Task: estimate the PW91 result for cubic tin zirconium titanium oxide Sn2ZrTiO6 (Fm-3m, No. 225).
Answer: CBM effective mass 0.25 m₀

Q: What does GW (G₀W₀@PBEsol) give for cubic tin silicide SnSi7 (P-43m, No. 215)?
A: The calculated band gap is 0.61 eV.

Q: What does GFN1-xTB (tight binding) give for monoclinic Si4GeSn3 (P2, No. 3) (-2% isotropic strain within the (001) plane)?
A: The energy relative to the unstrained structure is 5.094 meV per atom and the avg. in-plane stress (+ = tension) is -1.679 GPa.

Q: What does DFT-PBEsol give for tetragonal CSi3 (P-4m2, No. 115) (under +2.25% shear between [100] and [001])?
A: The DOS within ~0.2 eV of EF is 0.149 states/eV per atom, the energy relative to the unstrained structure is 2.495 meV per atom and the σ_shear is 2.434 GPa.

Task: estimate the DFT-PBEsol result for SnHg3Hf4O12 (Im-3).
Answer: V/N 12.9 Å³/atom

Task: estimate the PBE+D3(BJ) result for trigonal Te (P3221) (+1% uniaxial strain along [1-100], other dimensions held).
Answer: energy relative to the unstrained structure 0.527 meV per atom and uniaxial stress σ (positive in tension) 0.512 GPa

Q: What does DFT-PBE give for tetragonal hafnium cobalt vanadium silicide HfCoVSi2 (I-4m2, No. 119)?
A: The net magnetization is 0.36 μ_B/atom.

Q: What does DFT-PBEsol give for trigonal C13Si3 (P3m1, No. 156)?
A: The formation energy is 0.27 eV/atom.

Task: estimate the DFT (LDA) result for tetragonal Si3C2Ge (I-4m2, No. 119).
Answer: V/N 13.3 Å³/atom

Task: estimate the WC result for hexagonal tin monocarbide (P63mc, No. 186) (under uniaxial strain of -1.5% in the [1-100] direction).
Answer: calculated minimum direct band gap 0.882 eV

Q: What does DFT-PBE give for rhombohedral aluminum indium oxide AlIn3O6 (R3, No. 146) (-0.8% isotropic strain within the (0001) plane)?
A: The a-axis length is 5.341 angstrom, the c-axis length is 14.35 angstrom, the mass density is 6.569 g/cm³, the mean NN distance is 2.010 angstrom, the minimum first-shell distance around Al is 1.931 angstrom and the longest Al bond length in the first coordination shell is 2.001 angstrom.

Q: What does DFT-r2SCAN give for BaCdSb2 (I4/mmm) (-4.5% biaxial strain in the (001) plane, other dimensions held)?
A: The energy relative to the unstrained structure is 50.25 meV per atom and the avg. in-plane stress (+ = tension) is -6.061 GPa.

Task: estimate the SevenNet-0 (machine-learned potential) result for Mn3PtNi2Sb3 (P3m1) (-1% biaxial strain in the (0001) plane).
Answer: V/N 18.2 Å³/atom

Task: estimate the PBE+U result for cubic cobalt zinc oxide Co5ZnO8 (F-43m, No. 216).
Answer: a-axis length 8.144 angstrom

Task: estimate the r2SCAN+D3(BJ) result for tetragonal copper tin oxide CuSnO2 (P4mm, No. 99) (-2.4% isotropic strain within the (001) plane).
Answer: V/N 15.5 Å³/atom

Q: What does DFT-PBE give for NbTe4 (P4/mcc)?
A: The incompressibility is 33 GPa.

Task: estimate the DFT-PBE result for zincblende lead monoselenide.
Answer: calculated band gap 0.68 eV
When PbSe (phase not stated) is measured, the band gap is 0.27 eV (300 K, direct, at L point).

Q: What does DFT-PBEsol give for orthorhombic AlInAsP (Pmm2, No. 25)?
A: The incompressibility is 70 GPa.

Q: What does DFT-PBEsol give for orthorhombic barium difluoride (Pnma, No. 62) (in the PbF2 lattice)?
A: The mean NN distance is 2.541 angstrom and the average Ba-site bond length (7 nearest neighbors) is 2.583 angstrom.

Task: estimate the DFT-r2SCAN result for trigonal gallium aluminum phosphide GaAlP2 (P3m1, No. 156) (under uniaxial strain of +1% in the [0001] direction).
Answer: a-axis length 3.848 angstrom, c-axis length 6.413 angstrom, mass density 3.203 g/cm³, mean NN distance 2.367 angstrom, minimum first-shell distance around P 2.365 angstrom and longest P bond length in the first coordination shell 2.395 angstrom

Q: What does DFT-r2SCAN give for rhombohedral bismuth iron aluminum oxide Bi2FeAlO6 (R3, No. 146) (+2% isotropic strain within the (0001) plane) (remark: not the ground state)?
A: The calculated band gap is 1.71 eV.

Task: estimate the PBE0@PBE result for rhombohedral yttrium sesquioxide (R-3c, No. 167).
Answer: calculated band gap 6.87 eV
Experimentally, Y2O3 (Ia-3) has a band gap of 5.6 eV (approximate).

Q: What does DFT-PBEsol give for 6H-SiC (P63mc) (+3% uniaxial strain along [0001]) (remark: doubtful: the k-points may have missed a band edge, or a crossing of bands)?
A: The CBM effective mass is 0.68 m₀.
In experiments on unstrained SiC (6H, P63mc), the electron mass is 0.69 m_e.

Task: estimate the DFT-r2SCAN result for A-type lanthanum sesquioxide (+0.8% isotropic strain within the (0001) plane).
Answer: CBM effective mass 1.26 m₀